compound, space group, theory, remark, energy relative to the face-centred cubic (fcc) structure [meV per atom]
cubic Pt, No. 229, PBEsol, doubtful: it includes the strain energy of another functional's geometry, 111.8
Ir, Fd-3m, GFN1-xTB (tight binding), -, 308.6
cubic Cu, No. 229, GFN1-xTB (tight binding), -, 17.06
cubic Pd, No. 229, GFN1-xTB (tight binding), -, 20.89